Calculated properties

Y5Si3H in P63/mcm (r2SCAN structure) was studied in HSE06 + Boltzmann transport with a constant mean free path (remark: not checked against measurements; a lower, magnetic state may exist), where its transverse orbital magnetoresistance Δρ/ρ at Bλ = 100 T nm (averaged over three axes) equals 2.7 %, its transverse orbital magnetoresistance Δρ/ρ at Bλ = 1000 T nm (averaged over three axes) equals 74 %, its longitudinal orbital magnetoresistance Δρ/ρ at Bℓ = 100 T nm, averaged over three axes equals 0.76 % and its longitudinal orbital magnetoresistance Δρ/ρ at Bℓ = 1000 T nm, averaged over three axes equals 17 %.

Within rev-vdW-DF2//r²SCAN+rVV10, Hf(NMe2)4 adsorbed on hydroxylated wurtzite ZnO(10-10), with 3.0 terminal OH, 3.0 bridging OH and 3.0 H2O per nm² (coverage 0.75 per nm², reacted: HfC8H25N4 (with H from the surface, on O)) (remark: not checked against measurements; other products may be lower) is found to have a reactive adsorption energy from the gas (negative if exothermic) of -2.11 eV.

the gas-phase protolysis MoH2Cp2 + HCOOH → MoH2(HCOO)Cp + CpH was studied in PW6B95-D3(BJ)//ωB97X-D3(BJ) (remark: the same calculation in ωB97M-V missed its lab check on activation energies; the saddle lies below the separated products), where its activation enthalpy at 298 K relative to the separated reactants on the singlet surface equals 133.6 kJ/mol.

Within LAK + Boltzmann transport with a constant mean free path, Ni$_{2}$Ta$_{9}$S$_{6}$ in P$\bar{6}$2m (at the r2SCAN equilibrium geometry) (remark: not checked against measurements) is found to have a transverse orbital magnetoresistance Δρ/ρ at Bλ = 100 T nm (averaged over three axes) of 3.2 %, a transverse orbital magnetoresistance Δρ/ρ at Bλ = 1000 T nm (averaged over three axes) of 69 %, a longitudinal orbital magnetoresistance Δρ/ρ at Bℓ = 100 T nm, averaged over three axes of 1.3 % and a longitudinal orbital magnetoresistance Δρ/ρ at Bℓ = 1000 T nm, averaged over three axes of 16 %.

Within ωB97M-V//ωB97X-D3(BJ), the gas-phase dissociation Mo(NtBu)H2⁻ → Mo(NtBu)H⁻ + H (remark: not checked against measurements; a ground state's spin is unsure) is found to have an E$_{diss}$ at 0 K of 3.02 eV.

The etch step (*O)2Si(CH3)2 + HF(g) + NH3(g) → (*O)2SiF(CH3) + CH4(g) + NH3(g) (HF replacing CH3, with NH3 as the proton's relay) on SiO$_{2}$ (amorphous, Si-CH$_{3}$ coverage 4.1 nm⁻²) (cleavage of the 1.84 Å bond of the Si initially coordinated by O at 1.64 and 1.65 Å and C at 1.84 and 1.85 Å, cell area 1.45 nm²) was studied in transition-state theory on HSE06-D3(BJ)//r²SCAN+rVV10 (remark: r2SCAN+rVV10 missed its lab check on barriers; a higher saddle may lie on the way; may include the release of crowding strain; one patch of a glass that a learned potential made; one site of one small amorphous model), where its log10 of the rate constant in s⁻¹ for reaction from the adsorbed state at 25 °C equals -15.2, its log10 of the rate constant in s⁻¹ for reaction from the adsorbed state at 250 °C equals -4.0 and its log10 of the rate constant in s⁻¹ for reaction from the adsorbed state at 600 °C equals 1.9.

Within r²SCAN+rVV10, monoclinic ZrO$_{2}$, space group P21/c, with Ge substituted on 6.25% of the cation sublattice (on a (001) polar-phase template at -1% epitaxial strain, in its own energetically favored orientation, one Zr$_{30}$Ge$_{2}$O$_{64}$ quasirandom configuration) is found to have an average Bader charge of Ge of 2.52 e, an average Bader charge of Zr of 2.68 e and an average Bader charge of O of -1.33 e.

Within optB88-vdW//rev-vdW-DF2, the reaction CH2C(C)CH2* → CH2C(C)CH* + H* on Si-terminated tetragonal MoSi2(112) (remark: the same calculation in rev-vdW-DF2 missed its lab check; the surface itself rearranges) is found to have an E$_{TS}$ − E$_{IS}$, with the adsorbed reactant as initial state of 1.30 eV.

Within r²SCAN+rVV10, polar orthorhombic Hf$_{0.5}$Zr$_{0.5}$O$_{2}$ (space group 29) with cation-site Sr at 3.12% and compensating O vacancies on 1.56% of the O sublattice ((001) film, biaxial strain ε = 0%, one quasi-random cation arrangement in a Zr$_{16}$Hf$_{15}$SrO$_{63}$ cell) is found to have an average Bader charge of Sr of 1.59 e, an average Bader charge of Hf of 2.73 e, an average Bader charge of Zr of 2.69 e and an average Bader charge of O of -1.36 e.

The reaction O-H* + HfCp(NMe2)3 → O-Hf(C5H5)(NMe2)2* + HNMe2 (HfCp(NMe2)3 = (cyclopentadienyl)tris(dimethylamido)hafnium) on hydroxylated monoclinic ZrO2(-111), with 4.5 bridging OH per nm² (1.33 nm² cell, gas at 10 Pa) was studied in transition-state theory on r²SCAN+rVV10 (remark: this method missed its lab check on sticking probabilities; a lower, reacted state exists), where its decadic logarithm of the reverse reaction rate constant, k in s⁻¹, at 250 °C equals -12.5 and its log10 of the fraction of impinging molecules that react at 250 °C equals 0.0.

Within ωB97M-V//ωB97X-D3(BJ), the dissociation of InClI⁻ into InI⁻ and Cl in the gas phase (remark: not checked against measurements) is found to have an E$_{diss}$ at 0 K of 4.66 eV.

Within RPBE on r²SCAN+rVV10 geometries, tetragonal-phase (P4mm) PbTiO$_{3}$(001) with RuO$_{2}$-terminated SrRuO$_{3}$(001) top and bottom contacts shorted together (PbO-terminated film of 25 cation planes, cubic perovskite SrRuO$_{3}$ electrodes coherently strained to the film, sharp interfaces, monodomain) (remark: the same calculation in r2SCAN+rVV10 missed its lab check; carriers spilled into the film in r2SCAN+rVV10, so barriers and fields reflect a pinned band edge, not the interface; includes any change in the interface's bonding) is found to have a change in electron Schottky barrier height on polarization reversal (P away from minus toward the electrode) of 1.25 eV.

Ti(NH$_{3}$)F$_{4}$* → Ti(NH$_{2}$)(HF)F$_{3}$* on N/Ti-terminated TiN(100) was studied in RPBE//rev-vdW-DF2, where its E$_{TS}$ − E$_{IS}$, with the adsorbed reactant as initial state equals 1.53 eV.

An In atom (bonded to 5 O at 2.06 to 2.38 Å) in amorphous In-Ga-Zn oxide (In:Ga:Zn = 1:1:4) (defect-free, quenched sample 1) was studied in HSE06 on r²SCAN geometries (remark: such values missed their lab check, which had only other elements; a learned potential made the glass), where its C_Q(¹¹⁵In) equals 162 MHz.

Interstitial Ar in anatase TiO2 in I41/amd was studied in HSE06 (remark: the carriers may be the host's own; a lower state may be missing; this method missed its lab check), where its lower limit of the stable charge states equals 0.00 e.

The N primary knock-on atom (PKA) in Si$_{3}$N$_{4}$ (single run in a 182-atom β-Si$_{3}$N$_{4}$ supercell at 0 K, primary knock-on atom on a threefold axis with 3 Si nearest neighbours, launched with 17.2 eV roughly 3° off [0001], 87° from head-on with one of them, on a line missing the N atom 2.9 Å ahead by 0.1 Å) was studied in r²SCAN molecular dynamics, where its potential energy increase ΔU with respect to the ideal lattice after 26.35 fs equals 12.17 eV, its potential energy increase ΔU with respect to the ideal lattice after 38.47 fs equals 14.29 eV, its potential energy increase ΔU with respect to the ideal lattice after 57.77 fs equals 14.68 eV, its potential energy increase ΔU with respect to the ideal lattice after 88.42 fs equals 13.18 eV, its potential energy increase ΔU with respect to the ideal lattice after 131.01 fs equals 13.68 eV and its potential energy increase ΔU with respect to the ideal lattice after 195.22 fs equals 13.13 eV.